Calculations on bismuth substituting for sulfur (site 1 of 2) in Hg₂SSe [P3m1, no. 156] (1-in-8 replacement) with r2SCAN yield a lattice constant a of 4.296 Å, a lattice constant c of 14.24 Å, a mean distance from the doped site to its 4 nearest neighbours of 2.801 Å and a change in volume per atom of 2.410 %.

With r2SCAN, we obtain for SnGe₃ [R3m, no. 160] a lattice constant a of 4.181 Å and a lattice constant c of 20.50 Å.

With PBE+D3(BJ), we obtain for As₄P [Cm, no. 8] a lattice constant a of 13.41 Å, a lattice constant b of 3.730 Å and a lattice constant c of 9.184 Å.

With PBE, we obtain for In substituting for Si (site 6 of 13) in Ge3Si13 [Cm] (1 in 26) a lattice constant a of 25.79 Å, a lattice constant b of 3.913 Å, a lattice constant c of 6.808 Å, a mean distance from the doped site to its 4 nearest neighbours of 2.554 Å and a change in volume per atom of 1.888 %.

Calculations on phosphorus substituting for oxygen in ferroelectric sodium nitrite (1-in-16 replacement) with r2SCAN yield a lattice constant a of 3.540 Å, a lattice constant b of 5.490 Å, a lattice constant c of 5.616 Å, a mean distance from the doped site to its nearest neighbour of 1.564 Å and a change in volume per atom of 6.604 %.

Calculations on Ir₂Si₃ [P-3m1, no. 164] with PBE yield a lattice constant a of 4.054 Å and a lattice constant c of 5.211 Å.

Calculations on Ba₂ZrPbO₆ [Fm-3m, no. 225] with PBEsol yield a lattice constant a of 8.466 Å, a density of 7.325 g/cm³, a mean distance to the nearest neighbour of 2.267 Å and a mean distance from Ba to its 12 nearest neighbours of 2.993 Å.

Calculations on ScInAl₂O₆ [R3, no. 146] with PBE yield a lattice constant a of 5.155 Å and a lattice constant c of 13.43 Å.

As measured, HfO2 (phase not stated) has a density of 10.108 g/cm³ (X-ray diffraction). With PBE, we obtain for HfO₂ (hafnium oxide) [Pca2₁, no. 29] a lattice constant a of 5.268 Å, a lattice constant b of 5.048 Å, a lattice constant c of 5.079 Å, a density of 10.35 g/cm³, a mean distance to the nearest neighbour of 2.068 Å and a shortest distance between two atoms of 2.039 Å.

Calculations on cobalt substituting for lithium in KLiTe [P4/nmm, no. 129] (12.5% Co-doped, under +1.5% (001) epitaxial strain) with PBEsol yield a lattice constant a of 4.849 Å, a lattice constant c of 7.478 Å, a mean distance from the doped site to its 4 nearest neighbours of 2.714 Å and a change in volume per atom of -0.944 %.

With PBE, we obtain for C substituting for N (site 4 of 7) in Y3Sc4N7 [R3m] (4.76% C) a lattice constant a of 3.323 Å, a lattice constant c of 56.92 Å, a mean distance from the doped site to its 6 nearest neighbours of 2.379 Å and a change in volume per atom of 0.532 %.

Calculations on CdZnS2 [P3m1] with PBEsol yield a lattice constant a of 3.932 Å, a lattice constant c of 6.519 Å, a density of 4.602 g/cm³, a mean distance to the nearest neighbour of 2.371 Å and a shortest distance between two atoms of 2.315 Å.